Sc<sub>3</sub>IrGa<sub>5</sub> [P-62m] by HSE06 hybrid DFT → electronic density of states near the Fermi level (within about 0.2 eV) 0.265 states/eV per atom
wurtzite MgSe [P63mc], -4.5% biaxial strain in the (10-10) plane, other dimensions held by PBEsol+D3(BJ)+SOC (remark: without LO-TO splitting) → highest optical phonon frequency at Γ 341 cm-1
KYF<sub>4</sub> (potassium yttrium tetrafluoride) [P4/mmm] by PET-MAD-S 1.6 (machine-learned potential) → C<sub>44</sub> 27.66 GPa, Poisson's ratio (Voigt–Reuss–Hill average) 0.277, longitudinal sound speed in the polycrystalline material 5.691 km/s, S-wave velocity of the polycrystalline material 3.162 km/s, Debye characteristic temperature from elastic data 423.2 K
Pd<sub>5</sub>Ag<sub>3</sub> [Cmmm], uniaxial [010] strain of +1.6% by rMS-RPBEl → cell volume per atom 16 Å³/atom
TaWN2 [Pmc21] by r2SCAN meta-GGA → electronic density of states near the Fermi level (within about 0.2 eV) 0.562 states/eV per atom
SrHg [Pm-3m] by DFT (PBEsol) → C<sub>44</sub> 21.84 GPa, Poisson's ratio (Voigt–Reuss–Hill average) 0.256, longitudinal sound speed in the polycrystalline material 2.752 km/s, S-wave velocity of the polycrystalline material 1.575 km/s, Debye characteristic temperature from elastic data 167.4 K
LaZn3Al [I4mm] by DFT (PBEsol) → lowest Γ-point phonon frequency excluding acoustic modes (imaginary reported as negative) 64.87 cm-1, phonon-limited basal-plane resistivity at 300 K 20.04 μΩ cm, phonon-limited resistivity along the c axis at 300 K 20.53 μΩ cm, λ 0.430, electronic mean free path at T = 300 K 7.080 nm
ZrV<sub>3</sub>Ru<sub>4</sub> [Im-3m] by DFT (PBEsol) → excess enthalpy over a mechanical mixture of Pm-3m VRu and Pm-3m ZrRu 85.47 meV atom⁻¹, Poisson's ratio (Voigt–Reuss–Hill average) 0.337, longitudinal sound speed in the polycrystalline material 6.101 km/s, S-wave velocity of the polycrystalline material 3.028 km/s, Debye characteristic temperature from elastic data 419.0 K
SrCa<sub>3</sub>Pt [Pm-3m] by DFT (PBEsol) → ΔH<sub>f</sub> -0.4 eV/atom
Ba<sub>2</sub>IrZnN [P4/mmm], uniaxial [110] strain of +1% by HISS → calculated band-gap energy 0.0 eV
Sc3BiSeTe5 [Cm] by M05-2X → calculated band-gap energy 3.5 eV
Cu<sub>4</sub>SnSb [R-3m] by r2SCAN meta-GGA (remark: doubtful: the cells may differ in a second way, such as a distortion that only some of them made, so their differences needn't come from the stated change) → electronic density of states near the Fermi level (within about 0.2 eV) 0.340 states/eV per atom, free-carrier plasma energy averaged over all directions 6.686 eV, direction-averaged ρλ 10.50 10⁻¹⁶ Ω m²
Sc<sub>2</sub>BiGaO [P4/mmm] by DFT-LDA → cell volume per atom 19 Å³/atom
ordered Ga<sub>0.5</sub>Al<sub>0.5</sub>As<sub>0.75</sub>P<sub>0.25</sub> [Cmm2] by DFT (PBEsol) → calculated band-gap energy 1.1 eV
Sc<sub>2</sub>NiAl [P4/mmm] by MACE-MPA-0 (machine-learned potential) → ΔH<sub>f</sub> -0.5 eV/atom
L12 TaRh<sub>3</sub>, uniaxial [001] strain of -2.4% by HISS+SOC → calculated band-gap energy 0.0 eV
ordered Mg<sub>0.25</sub>Cd<sub>0.75</sub>F<sub>2</sub> [Immm] by r2SCAN+D4 → cell volume per atom 14 Å³/atom
CaMg<sub>5</sub>P<sub>4</sub> [P-3m1] by HSE06 hybrid DFT → calculated minimum vertical band gap 2.814 eV
TlGeSbBr<sub>6</sub> [P312] by WC → ΔH<sub>f</sub> -0.8 eV/atom
Ta4Rh3 [P6/mmm] by MS-PBEl → electronic density of states near the Fermi level (within about 0.2 eV) 0.747 states/eV per atom
CaZn2Al [R-3m] by DFT (PBEsol) → Debye characteristic temperature from elastic data 322.6 K
NiAu2Zn3 [P4/mmm] by DFT (PBEsol) → ΔH<sub>f</sub> -0.2 eV/atom
ordered RuGe<sub>0.5</sub>Si<sub>0.5</sub> [Fm-3m] by MACE-MPA-0 (machine-learned potential) (remark: without LO-TO splitting) → highest optical phonon frequency at Γ 259 cm-1
ordered Mg<sub>0.5</sub>Zn<sub>0.5</sub>O [R3m], under an applied pressure of 5 GPa by DFT (PBEsol) (remark: without LO-TO splitting) → highest optical phonon frequency at Γ 569 cm-1